First-principles data

At the PBEsol on r²SCAN geometries level, an Y atom occupying an Zr site in amorphous ZrB2 (mean value over the sites sampled) (remark: not checked against measurements; a learned potential made the glass; sites were chosen for an easy hop of the host's atom) shows a dopant–vacancy pair binding energy, adjacent Zr vacancy, positive if attractive of 0.13 eV, a hopping barrier to a neighbouring vacant Zr site of 1.05 eV and a relative activation energy for vacancy hopping vs Zr (barrier difference less binding) of -0.70 eV.

At the r²SCAN level, vanadium in place of an zirconium atom in amorphous Ni50Zr50 (mean value over the sites sampled) (remark: not checked against measurements; a learned potential made the glass; only 1 site gave a value; sites were chosen for an easy hop of the host's atom) shows a dopant–vacancy pair binding energy, adjacent Zr vacancy, positive if attractive of -0.17 eV and a hopping barrier to a neighbouring vacant Zr site of 0.55 eV.